DFT results

Q: What does HSE06 give for the Be-Ti pair (Be(Si)–Ti(Si)) in 4H-silicon carbide (most favourable atomic arrangement for each defect charge) (remark: not checked against measurements)?
A: The change in formation energy at a hydrostatic volume change of -1.5% (charge -1, Fermi level at the valence band top) is 100 meV, the change in formation energy at a hydrostatic volume change of +1.5% (charge -1, Fermi level at the valence band top) is -105 meV, the change in formation energy at -2% biaxial strain in the (001) plane (charge -1, Fermi level at the valence band top) is 200 meV, the change in formation energy at +2% biaxial strain in the (001) plane (charge -1, Fermi level at the valence band top) is -491 meV, the change in formation energy at -1% strain under uniaxial stress along [100] in the most favourable orientation (charge -1, Fermi level at the valence band top) is -24 meV and the change in formation energy at +1% strain under uniaxial stress along [100] in the most favourable orientation (charge -1, Fermi level at the valence band top) is -121 meV.